Calculated properties

With rev-vdW-DF2, we obtain for CH3CH2CH3 adsorbed on W(110) (remark: this method missed its lab check on binding energies) a ΔG of adsorption at 200 °C and a pressure of 10 Pa, harmonic adsorbate model of 0.69 eV, a ΔG of adsorption at 300 °C and a pressure of 10 Pa, harmonic adsorbate model of 0.91 eV and a ΔG of adsorption at 400 °C and a pressure of 10 Pa, harmonic adsorbate model of 1.13 eV. Calculations on the Al(CH3)3 adsorbate on the Al/Rh-terminated RhAl(110) facet with optB88-vdW//rev-vdW-DF2 (remark: the same calculation in rev-vdW-DF2 missed its lab check on binding energies) yield a ΔG of adsorption at 200 °C and a pressure of 10 Pa, harmonic adsorbate model of -0.06 eV, a ΔG of adsorption at 300 °C and a pressure of 10 Pa, harmonic adsorbate model of 0.21 eV and a ΔG of adsorption at 400 °C and a pressure of 10 Pa, harmonic adsorbate model of 0.48 eV. With r2SCAN+rVV10//rev-vdW-DF2, we obtain for surface-bound NO on aluminum-terminated Al3Ti(110) (remark: the same calculation in rev-vdW-DF2 missed its lab check on binding energies) a ΔG of adsorption at 200 °C and a pressure of 10 Pa, harmonic adsorbate model of -1.75 eV, a ΔG of adsorption at 300 °C and a pressure of 10 Pa, harmonic adsorbate model of -1.49 eV and a ΔG of adsorption at 400 °C and a pressure of 10 Pa, harmonic adsorbate model of -1.23 eV. Calculations on Ru(acac)2(CO)2 adsorbed on Ru/Si-terminated CsCl-type RuSi(110) (acac: acetylacetonate) with r2SCAN+rVV10//rev-vdW-DF2 (remark: the same calculation in rev-vdW-DF2 missed its lab check on binding energies) yield a ΔG of adsorption at 200 °C and a pressure of 10 Pa, harmonic adsorbate model of 0.45 eV, a ΔG of adsorption at 300 °C and a pressure of 10 Pa, harmonic adsorbate model of 0.80 eV and a ΔG of adsorption at 400 °C and a pressure of 10 Pa, harmonic adsorbate model of 1.14 eV.